Y3Ni4I [P-6m2] by r²SCAN+rVV10 → volume 20.6 Å³ per atom
ThSiTe [I4/mmm] by r²SCAN+rVV10 → net magnetic moment μ 0.00 μ_B/atom